Compound  Space group  System  Theory  Remark  Ionization energy [eV]
CeB2O4Cl(010) surface  No. 2  terminated by Cl over Ce, O and O, from the bulk band edges  r²SCAN+U  -  5.8
BaZn2F6(10-11) surface  No. 162  terminated by F over F and Zn, from the bulk band edges  r2SCAN  -  7.9
Sr3CuRhO6(010) surface  No. 15  terminated by Sr2O2 over Sr, from the bulk band edges  r2SCAN  -  2.8
HIO3  P212121  (001) surface, ending in O over O, from the bulk band edges  r²SCAN+rVV10  -  9.1
monoclinic AlNbO4(100) surface  No. 12  terminated by O over Nb, from the bulk band edges  r2SCAN  -  10.4
Ca2SnO2S2(001) surface  No. 12  terminated by S over Ca, from the bulk band edges  HSE06  -  5.5
Ga4Sb3As(100) surface  No. 215  terminated by a half layer of Sb over 2 Ga, from the bulk band edges  r²SCAN+rVV10  -  4.8
monoclinic PrAl3(BO3)4(001) surface  -  terminated by O over O and B, from the bulk band edges  r2SCAN  4f levels left out  7.4
Ca6MoO8(101) surface  No. 139  terminated by a half layer of Ca over O, from the bulk band edges  r²SCAN+U  -  3.4
Cu2CdSiTe2Se2(010) surface  No. 42  terminated by a half layer of Cu over Te, from the bulk band edges  HSE06  -  5.5
Cu3VTe3S  R3m  (10-11) surface, ending in half a plane of Cu over 2 Te, from the bulk band edges  HSE06  -  4.4
AgBF4  Pnma  (210) surface, ending in F over F, F and AgBF, from the bulk band edges  r2SCAN  -  7.9
trirutile ZnTa2O6(001) surface  -  terminated by a half layer of ZnO2 over Ta, from the bulk band edges  r2SCAN  -  7.1
melilite-type Ba2MgGe2O7(001) surface  -  terminated by 2 Ba over 2 O, from the bulk band edges  r2SCAN  -  3.6
CaAl12O19(10-10) surface  No. 186  terminated by Ca (out of CaAl6O2) over O, a half layer of O, Al6O2 (out of CaAl6O2) and 2 O, from the bulk band edges  HSE06  -  7.2
Cd2TeSe(001) surface  No. 115  terminated by a half layer of Cd over Se, from the bulk band edges  HSE06  -  5.7
BaAuScTe3  P21/m  (001) surface, ending in Te over Te and Sc, from the bulk band edges  HSE06  -  5.0
TiFeRhAl  F-43m  (111) surface, ending in Fe over Al, from the bulk band edges  HSE06  -  4.2
CuCrSnS4  Imma  (001) surface, ending in 2 S over 2 Sn, from the bulk band edges  r2SCAN  -  5.5
B-type Sc2O3(010) surface  -  terminated by Sc2O3 over Sc2O3, from the bulk band edges  HSE06  -  6.0
LaYV2O8  I-4m2  (110) surface, ending in 2 O over YV, from the bulk band edges  r2SCAN  -  8.2
Zn3BeTe4(001) surface  No. 121  terminated by a half layer of Zn over 2 Te, from the bulk band edges  r²SCAN+rVV10  -  5.1
Ca2GeS4(010) surface  No. 62  terminated by a half layer of Ca over S, from the bulk band edges  HSE06  -  6.4
chalcopyrite ZnGeAs2(101) surface  -  terminated by a half layer of As over Zn, As and Ge, from the bulk band edges  r2SCAN  -  4.7
Sr3Nb2O8(01-15) surface  No. 166  terminated by O over 2 O, from the bulk band edges  HSE06  -  7.4
Sr4Ti5Si4O22(20-1) surface  No. 12  terminated by a half layer of O over Sr and O, from the bulk band edges  HSE06  -  6.3
Mn2Sn3O8(31-1) surface  No. 12  terminated by O over SnO2, from the bulk band edges  HSE06  -  6.5
Se2O5(10-1) surface  No. 14  terminated by a half layer of O over O, O, SeO, a half layer of O and Se, from the bulk band edges  r²SCAN+rVV10  -  8.8
YPtSb  F-43m  (311) surface, ending in Pt over Sb, from the bulk band edges  r2SCAN  -  4.5
Gd(NO3)(OH)2  P21  (001) surface, ending in O (out of NO2) over NO (out of NO2) and O, from the bulk band edges  r²SCAN+rVV10  -  9.0
CuNi9O10  P-1  (10-3) surface, ending in CuNi9O10 over CuNi9O10, from the bulk band edges  r²SCAN+U  -  4.2
ScSbTe3  Pnma  (101) surface, ending in Sb over half a plane of Te and Te, from the bulk band edges  HSE06  -  4.5